Calculated properties

corundum (alumina), carbon-magnesium pair (CAl–MgAl), charge +3, spin 3/2, about C1 symmetry, nucleus: O with 3 Al at 1.88 to 2.02 Å, with the most spin
functional: r2SCAN on HSE06 geometries
remark: the ground state is unsure
¹⁷O quadrupole coupling constant: -10.4 MHz
Voronoi atomic spin population ρ: 0.706 electrons

monoclinic hafnium oxide (space group P2₁/c, No. 14), calcium-titanium pair (CaHf–TiHf), charge -1, spin 1/2, about C1 symmetry, nucleus: O with 3 Hf at 2.15 to 2.18 Å and 1 O at 2.16 Å, with the most spin
functional: r2SCAN on HSE06 geometries
remark: this charge is never the stable one
¹⁷O quadrupole coupling constant: -8.08 MHz
Voronoi atomic spin population ρ: 0.540 electrons

m-zirconia, hafnium-yttrium pair (HfZr–YZr), charge +1, spin 1, about C1 symmetry, nucleus: O with 3 Zr at 2.09 to 2.40 Å and 1 O at 2.26 Å, 2.68 Å from the atom with the most spin
functional: r2SCAN on HSE06 geometries
¹⁷O quadrupole coupling constant: -6.51 MHz
Voronoi atomic spin population ρ: 0.516 electrons

ordered Hf₀.₅Zr₀.₅O₂ (space group Pc, No. 7), tungsten-on-hafnium substitution (WHf), polar orthorhombic phase, Hf and Zr in alternate (001) planes, charge -1, spin 3/2, about C1 symmetry, nucleus: O with 1 Zr at 2.11 Å, 1 Hf at 2.12 Å and 1 W at 2.13 Å, 2.13 Å from the atom with the most spin
functional: DD-PBE0 on HSE06 geometries
remark: the sign means little, as η is near 1
¹⁷O quadrupole coupling constant: 2.09 MHz

MgO (space group Fm-3m), F on O's site next to F on O's site, charge +1, spin 1/2, about D2h symmetry, nucleus: O with 6 Mg at 2.09 to 2.12 Å, 3.64 Å from the atom with the most spin, mean of 8 alike
functional: PBEsol on HSE06 geometries
remark: this charge is never the stable one; the sign means little, as η is near 1
¹⁷O quadrupole coupling constant: -0.17 MHz